DFT results

aluminium nitride, B_Al–Ca_Al complex, charge 0, spin 1/2, about Cs symmetry, nucleus: Ca with 4 N at 2.19 to 2.26 Å, part of the defect, 3.0 Å from the atom with the most spin by DD-PBE0 on HSE06 geometries (remark: the isotropic part lacks core polarization) → A_iso(⁴³Ca) 0.52 MHz, anisotropic ⁴³Ca hyperfine constant b (A∥ = a + 2b) -0.24 MHz
α-aluminium oxide, C_Al–Ca_Al complex, charge -1, spin 1/2, about C1 symmetry, nucleus: Ca with 6 O at 2.06 to 2.37 Å, part of the defect, 3.18 Å from the atom with the most spin by r²SCAN on HSE06 geometries (remark: the isotropic part lacks core polarization) → A_iso(⁴³Ca) -1.61 MHz, anisotropic ⁴³Ca hyperfine constant b (A∥ = a + 2b) -0.35 MHz
monoclinic hafnium dioxide (No. 14), Ca_Hf–Ta_Hf complex, charge 0, spin 1/2, about C1 symmetry, nucleus: Ca with 7 O at 2.25 to 2.37 Å, part of the defect, 2.35 Å from the atom with the most spin by HSE (remark: this charge is never the stable one; the isotropic part lacks core polarization) → A_iso(⁴³Ca) -9.83 MHz, anisotropic ⁴³Ca hyperfine constant b (A∥ = a + 2b) -2.48 MHz
monoclinic gallia, Ca_Ga–Sn_Ga complex, charge +1, spin 1/2, on the Ga site with 6 O at a mean 2.00 Å and the Ga site with 6 O at a mean 2.00 Å, about C1 symmetry, nucleus: Ca with 6 O at 2.12 to 2.32 Å, part of the defect, 2.3 Å from the atom with the most spin by HSE (remark: the isotropic part lacks core polarization) → A_iso(⁴³Ca) 2.09 MHz, anisotropic ⁴³Ca hyperfine constant b (A∥ = a + 2b) -0.52 MHz